With HSE06 hybrid DFT, we obtain for Se replacing P (next to 3 Fe and 6 Ti) in FeTiP [P-62m] (1/9 substitution) a substitution energy E_sub of 1.6 eV.
Calculations on a (100)-oriented Cu2Ag2Co3 surface [I4mm] (6.6 Å thick film) with BLYP (remark: doubtful: it includes the strain energy of another functional's geometry) yield an E_surf of 1.1 J/m2.
Calculations on Co5MoTi6 [Immm] with BEEF-vdW (remark: doubtful: it includes the strain energy of another functional's geometry) yield a heat of formation of -0.3 eV per atom.
Calculations on CrSbSe [P213] with r2SCAN meta-GGA yield a magnetization M of 1.0 Bohr magnetons per atom.
Calculations on a neutral Zn vacancy (next to 8 Ag and 6 Zn) in RhAg3Zn4 [P4/mmm] (32-atom cell) with mBEEF yield a near-Fermi-level density of states (DOS, window half-width ≈ 0.4 eV) of 0.256 states/eV per atom.
With r2SCAN meta-GGA, we obtain for Ru2MnAs [Fm-3m] a heat of formation of -0.2 eV per atom.
Calculations on a neutral Zn-on-Ga antisite defect (5-fold site) in Ga3Zn4Sr2Ge [C222] (30-site supercell) with r2SCAN+SOC yield a near-Fermi-level density of states (DOS, window half-width ≈ 0.4 eV) of 0.356 states/eV per atom.
Calculations on Ag4NiSc5 [P4/mmm] with r2SCAN meta-GGA yield a near-Fermi-level density of states (DOS, window half-width ≈ 0.2 eV) of 0.747 states/eV per atom.